RuH₂F₃···BH₂F product complex formed by gas-phase ligand exchange between RuHF₄ and BH₃, quartet electronic state; ωB97X-D3(BJ); B–F separation for the bond created by the reaction 1.54 Å; Mayer bond order (MBO) of the B–F bond created during the reaction 0.64
reactant complex (RC) for the ligand-exchange reaction TiHF₃ + BH₃ → TiH₂F₂ + BH₂F in the gas phase, 2S+1 = 1; ωB97X-D3(BJ); B–F separation for the bond created by the reaction 3.20 Å; Mayer bond order (MBO) of the B–F bond created during the reaction 0.00
transition structure for formation of SiH₃F and BH₂F via gas-phase ligand exchange of SiH₂F₂ with BH₃, on the S = 0 spin surface; ωB97X-D3(BJ); B-F distance (forming bond) 1.58 Å; Mayer's bond order for the nascent boron-fluorine bond 0.55